First-principles data

crystal  case  method  remark  result
O vacancy with added 2 H near the interface of SiO2 on Si(001) (model 3)  z = 1.8 Å into amorphous SiO2, with z = 0 at interface 1  HISS  one site in one model; a metastable level in HSE06; the passivant doesn't stay bonded at the defect; the same calculation in HSE06 missed its lab check  E_t − E_v (+2/+1), Si 0.79 eV
interstitial H near the interface of HfO2/SiO2 on Si(001) (model 2)  0.6 Å into the Si from interface 4, the lower (001) face of Si against SiO2, bonded to 1 O at charge +1, bonded to 1 Hf + 1 Si at charge -1  HSE06 hybrid DFT  one site in one model; one charge is only metastable; its depth differs with its charge; this method missed its lab check  E_t − E_v (+1/0), Si 1.83 eV; separation of the Si conduction-band bottom from the +1/0 charge-state transition level, E_CBM − ε -0.70 eV; ε(+1/0) − E_VBM, a-HfO2 4.57 eV; CTL (+1/0) depth below the a-HfO2 CBM 0.99 eV; ε(+1/0) − E_VBM, a-SiO2 5.54 eV; CTL (+1/0) depth below the a-SiO2 CBM 1.93 eV
Si vacancy with added 2 H near the interface of HfO2 on Si(001)  in the silicon, 3.1 Å away from interface 1 with HfO2, top (001) face  HSE06 hybrid DFT  one site in one model; one charge is only metastable; the passivant doesn't stay bonded at the defect; includes a wider rearrangement of the stack; its depth differs with its charge; this method missed its lab check  E_t − E_v (+2/+1), Si -0.35 eV
H-decorated O vacancy close to the interface of Si4O5N2 on Si(001)  z = 4.7 Å into amorphous Si4O5N2, with z = 0 at interface 1  HSE06 hybrid DFT  one site in one model; this method missed its lab check  E_t − E_v (+1/0), Si 0.49 eV
interstitial H near the interfaces of Hf0.5Zr0.5O2 over SiO2 on Si(001)  0.7 Å into the amorphous SiO2 from interface 2, the first interface of SiO2 with Hf0.5Zr0.5O2, bonded to 1 O at charge +1, bonded to 1 Hf + 1 Zr at charge -1  HSE06 hybrid DFT  one site in one model; one charge is only metastable; the H stays a proton, with its electrons on the stack's own atoms; its depth differs with its charge; this method missed its lab check  E_t − E_v (0/-1), Si -0.51 eV; separation of the Si conduction-band bottom from the 0/-1 charge-state transition level, E_CBM − ε 1.64 eV; ε(0/-1) − E_VBM, a-SiO2 3.01 eV; CTL (0/-1) depth below the a-SiO2 CBM 4.46 eV; ε(0/-1) − E_VBM, a-Hf0.5Zr0.5O2 2.59 eV; CTL (0/-1) depth below the a-Hf0.5Zr0.5O2 CBM 2.72 eV
near-interface Si vacancy in Si3N4/Si(111)  site with 4 bonded Si neighbours, 4.6 Å into Si from interface 1  TASK  one site in one model; one charge is only metastable; a nearby site is lower; a lower state of another sort isn't counted; not converged with the cell's size; the same calculation in HSE06 missed its lab check  E_t − E_v (-1/-2), Si 1.14 eV
interstitial H near the interface of ZrO2/SiO2 on Si(001)  1.6 Å into the amorphous ZrO2 from interface 3, the second interface of SiO2 with ZrO2, bonded to 1 O at charge +1, bonded to 2 Zr at charge -1  r2SCAN meta-GGA  one site in one model; the glass itself may hold the carrier; its depth differs with its charge; the same calculation in HSE06 missed its lab check  E_t − E_v (+1/-1), Si 0.34 eV